DFT results

We ran r2SCAN meta-GGA on a neutral Ga antisite on the Co site (Ga_Co) in trigonal Co2Ga3 in P-3m1 (30-atom cell, Ga-rich growth conditions) and found that its defect formation enthalpy ΔHf is -0.37 eV.